EtNH2 adsorbed on bare NiAl(110), coverage 1.08 per nm², intact | r2SCAN+rVV10 | minimum N-Al distance between adsorbate N and surface Al: 2.06 Å | largest change in C-N bond length on adsorption: 0.020 Å
HNEt2 adsorbed on bare α-Al2O3(0001), undissociated, 0.73 molecules/nm² | r2SCAN+rVV10 | minimum N-Al distance between adsorbate N and surface Al: 1.97 Å | largest change in C-N bond length on adsorption: 0.045 Å | largest change in C-H bond length on adsorption: -0.013 Å